DFT results

Within GGA-PBEsol, a Sc-for-Ag substitution (Sc$_{Ag}$) in PtAg$_3$ (#221) (on 1 of 24 sublattice sites) is found to have a substitutional energy of -2.69 eV.
Within r2SCAN+SOC, a Ga-for-Zn substitution (Ga$_{Zn}$) in La$_2$PdZn (#11) (on 1 of 8 sublattice sites) (remark: doubtful: it includes the strain energy of another functional's geometry) is found to have a substitutional energy of -0.57 eV.
Within SevenNet-0 (machine-learned potential), Ta substituting for Nb (site 2 of 5) in Nb5CrCN5 (Pm) (1 in 10) (remark: not the ground state) is found to have a substitutional energy of -0.05 eV.
A Re-for-Mo substitution (Re$_{Mo}$) in VMoSb$_4$ (#8) (on 1 of 6 sublattice sites) was studied in MACE-MPA-0 (machine-learned potential), where its substitutional energy equals 0.76 eV.
A Sb-for-P substitution (Sb$_{P}$) in Be$_2$GeSiP$_4$ (#82) (on 1 of 16 sublattice sites) was studied in revTPSS (remark: doubtful: it includes the strain energy of another functional's geometry), where its substitutional energy equals 1.40 eV.
A Ti-for-Nb substitution (Ti$_{Nb}$) in NbW$_3$Mo$_2$C$_3$ (#156) (on 1 of 4 sublattice sites) was studied in MACE-MPA-0 (machine-learned potential), where its substitutional energy equals -0.56 eV.
Within SevenNet-0 (machine-learned potential), a S-for-F substitution (S$_{F}$) (next to 1 Al) in Na$_2$MgAlF$_7$ weberite (on 1 of 28 sublattice sites) is found to have a substitutional energy of 5.50 eV.
Within GGA-PBEsol, Fe substituting for Cr in Cr6AlP (Pm-3) (1 in 24) is found to have a substitutional energy of 0.38 eV.